Compound	Space group	Method	Result
Sc₂Se₃	R-3m	r²SCAN+rVV10	layer thickness between outermost atomic planes 6.23 angstrom; single-layer strain on separation from the parent crystal 0.0 %; basal spacing of the crystal 9.37 angstrom; shortest interlayer contact 3.85 angstrom
ScCrO₂Cl₂	Pmm2	r²SCAN+U+rVV10	layer thickness between outermost atomic planes 5.27 angstrom; single-layer strain on separation from the parent crystal 0.0 %; basal spacing of the crystal 7.88 angstrom; shortest interlayer contact 3.66 angstrom
Sn₂SeI₂	R-3m	r²SCAN+rVV10	layer thickness between outermost atomic planes 7.22 angstrom; single-layer strain on separation from the parent crystal 0.0 %; basal spacing of the crystal 10.53 angstrom; shortest interlayer contact 4.17 angstrom
CrSe2	R3m	r²SCAN+rVV10	layer thickness between outermost atomic planes 3.15 angstrom; basal spacing of the crystal 6.42 angstrom; shortest interlayer contact 3.79 angstrom
LaMnC	P4/nmm	r²SCAN+rVV10	layer thickness between outermost atomic planes 5.14 angstrom; single-layer strain on separation from the parent crystal -0.7 %; basal spacing of the crystal 8.95 angstrom; shortest interlayer contact 4.47 angstrom
Ba2Ni2Rh	R-3m	r²SCAN+rVV10	layer thickness between outermost atomic planes 4.81 angstrom; single-layer strain on separation from the parent crystal 0.4 %; basal spacing of the crystal 9.05 angstrom; shortest interlayer contact 4.16 angstrom
LaCrC	P4/nmm	r²SCAN+rVV10	layer thickness between outermost atomic planes 5.23 angstrom; single-layer strain on separation from the parent crystal 0.2 %; basal spacing of the crystal 9.17 angstrom; shortest interlayer contact 4.54 angstrom
InSe	R3m	r²SCAN+rVV10	layer thickness between outermost atomic planes 5.34 angstrom; single-layer strain on separation from the parent crystal -0.3 %; basal spacing of the crystal 8.42 angstrom; shortest interlayer contact 3.87 angstrom
YPSe₂S₂	P-1	r²SCAN+rVV10	layer thickness between outermost atomic planes 5.20 angstrom; basal spacing of the crystal 7.00 angstrom; shortest interlayer contact 3.61 angstrom
TiSeS	P3m1	r²SCAN+rVV10	layer thickness between outermost atomic planes 2.92 angstrom; single-layer strain on separation from the parent crystal 0.0 %; basal spacing of the crystal 5.93 angstrom; shortest interlayer contact 3.62 angstrom
CeNCl	R-3m	r²SCAN+rVV10	layer thickness between outermost atomic planes 6.47 angstrom; single-layer strain on separation from the parent crystal 0.0 %; basal spacing of the crystal 9.36 angstrom; shortest interlayer contact 3.67 angstrom
TlBiHg₂Br₈	P-1	r²SCAN+rVV10	layer thickness between outermost atomic planes 4.05 angstrom; basal spacing of the crystal 6.21 angstrom; shortest interlayer contact 3.12 angstrom
SiP₂	Pbam	r²SCAN+rVV10	layer thickness between outermost atomic planes 5.56 angstrom; basal spacing of the crystal 7.27 angstrom; shortest interlayer contact 3.45 angstrom
AgBiP₂Se₆	R-3	r²SCAN+rVV10	layer thickness between outermost atomic planes 3.58 angstrom; single-layer strain on separation from the parent crystal 0.0 %; basal spacing of the crystal 6.67 angstrom; shortest interlayer contact 3.77 angstrom
MnTaS4	C2/m	r²SCAN+rVV10	layer thickness between outermost atomic planes 2.85 angstrom; single-layer strain on separation from the parent crystal 0.0 %; basal spacing of the crystal 5.74 angstrom; shortest interlayer contact 3.51 angstrom
Zr₂NbS₆	C2/m	r²SCAN+rVV10	layer thickness between outermost atomic planes 2.98 angstrom; single-layer strain on separation from the parent crystal 0.0 %; basal spacing of the crystal 5.88 angstrom; shortest interlayer contact 3.53 angstrom
AgAlP₂Se₆	C2	r²SCAN+rVV10	layer thickness between outermost atomic planes 3.40 angstrom; basal spacing of the crystal 6.76 angstrom; shortest interlayer contact 3.85 angstrom
TiTe₅	Cmcm	r²SCAN+rVV10	layer thickness between outermost atomic planes 5.05 angstrom; basal spacing of the crystal 7.21 angstrom; shortest interlayer contact 4.22 angstrom
Ba₂CuSi	R3m	r²SCAN+rVV10	layer thickness between outermost atomic planes 4.17 angstrom; single-layer strain on separation from the parent crystal 0.8 %; basal spacing of the crystal 8.79 angstrom; shortest interlayer contact 5.15 angstrom
GeTeSe	P1	r²SCAN+rVV10	layer thickness between outermost atomic planes 4.81 angstrom; basal spacing of the crystal 7.24 angstrom; shortest interlayer contact 3.74 angstrom
PdSe₂	R-3m	r²SCAN+rVV10	layer thickness between outermost atomic planes 2.67 angstrom; basal spacing of the crystal 5.28 angstrom; shortest interlayer contact 3.40 angstrom
Al₂Si₂O₅(OH)₄	Cc	r²SCAN+rVV10	layer thickness between outermost atomic planes 5.25 angstrom; basal spacing of the crystal 7.08 angstrom; shortest interlayer contact 1.93 angstrom
C₅H₄N₂O₄Zn	P2₁/c	r²SCAN+rVV10	layer thickness between outermost atomic planes 7.38 angstrom; basal spacing of the crystal 8.35 angstrom; shortest interlayer contact 1.76 angstrom
SbOF	Pbca	r²SCAN+rVV10	layer thickness between outermost atomic planes 5.17 angstrom; basal spacing of the crystal 6.09 angstrom; shortest interlayer contact 2.78 angstrom